First-principles data

Crystal  Symmetry  Functional  Result  experimental value
Cr₂VO₅  Cc  r2SCAN+U  largest atomic moment 2.44 μB; lead of parallel spins over the best other order 2 meV per magnetic atom  -
SiOI2  P21  PBE  volume 43.0 Å³/atom  -
MnCoB₈  P2/m  r2SCAN  formation energy -0.13 eV/atom  -
lithium orthothiostannate (Li₄SnS₄)  I4̄2m  HSE06  computed band gap 3.89 eV  Li4SnS4 (orthorhombic, Pnma): band gap 3.54 eV
BaSO4  Pnma  evGW0  computed band gap 9.95 eV  -
KLaW2O8  I-4  r2SCAN  density 6.29 g/cm³; energy above competing phases 16 meV/atom; cohesive energy 6.38 eV/atom  -
VOF  Cm  r2SCAN+rVV10  density 4.41 g/cm³; energy above competing phases 10 meV/atom; cohesive energy 5.89 eV/atom; states at Fermi level 0.24 per eV per atom  VOF (rutile, P42/mnm): density 4.46 g/cm³ (directly observed density)
NaLaNiWO₆  P2₁  r2SCAN  computed band gap 2.74 eV  -
LiLaOS  P4/nmm  r2SCANh  net magnetic moment 0.00 μB/atom  -
Mg₃Mn₂ZnP₄  P3m1  r2SCAN+rVV10  net magnetic moment 0.00 μB/atom  -
2H-AgGaO2  P63/mmc  HSE06  net magnetic moment 0.00 μB/atom  -
Eu₂TiO₄  I4/mmm  r2SCAN  largest atomic moment 6.57 μB; magnetisation 1.74 T; size of the spin polarisation at Fermi level 86 %; lead of parallel spins over the best other order 6 meV per magnetic atom  -